Calculated properties

With r²SCAN+rVV10, we obtain for a (10-11) slab of Ba3Sn2 in R-3, No. 148 a surface energy of 0.58 J m⁻².

Calculations on TiTaSbO6 in P-1, No. 2 with r²SCAN+U yield a volumetric mass density of 6.70 g/cm3 and a decomposition energy (negative if stable) of 7 meV per atom.

Calculations on the point defect Co_{Si} in 3C-SiC with r²SCAN, against HSE06's band edges yield a donor CTL below the CB minimum of 0.81 eV, an acceptor level position above E_v of 1.84 eV and a deepest defect level measured from the nearest band edge of 0.81 eV.

Calculations on ScTiAs in I4/mmm, No. 139 with r²SCAN yield an average surface energy γ_avg of the Wulff particle of 1.43 J m⁻², a dominant facet family's share of the equilibrium crystal shape (ECS) area of 42 %, an equilibrium morphology flatness of 1.202, an elongation of the crystal's equilibrium form of 1, a Wulff crystal sphericity of 0.92 and an energy of formation of a 5 nm nanocrystal of -0.902 eV per atom.

With r²SCAN, we obtain for Hf5Nb5C9 in Cm (no spin) an atomic volume of 12.4 A^3/atom.

With HSE06, we obtain for Ho2S3 in Pnma, No. 62 (remark: 4f levels left out) a calculated band-gap energy of 1.37 eV. When Ho2S3 (monoclinic, P21/m) is measured, the band gap is 2.58 eV.

With r²SCAN+U, we obtain for a (011) slab of AgMnPO4 in P-1, No. 2 a H adsorption energy at an anion site of 0.70 eV.

With r²SCAN, we obtain for Sc4BiS2 in Pnma, No. 62 (remark: the magnetic order is undecided) a magnetic moment per atom of 0.07 μ_B/atom.

Calculations on Zr3Si in P42/n, No. 86 with r²SCAN yield an atomic volume of 20.7 A^3/atom.

Calculations on the (121) surface of BeAl2O4 in Pnma with r²SCAN yield a surface energy of 2.02 J m⁻².

With r²SCAN, we obtain for O in dilute solid solution in Ti2Mo2C3 in C2/m, No. 12 an enthalpy of solution of O substituting for C of -3.80 eV, an E_sol(O_C) at the solubility limit of 0.93 eV and a change in supercell volume on replacing one carbon atom with oxygen of -0.8 Å³.

With r²SCAN, we obtain for a (010) slab of Ag2PbP2O7 in P-1, No. 2 (remark: perhaps lowered by a distortion) a surface energy of 0.38 J m⁻².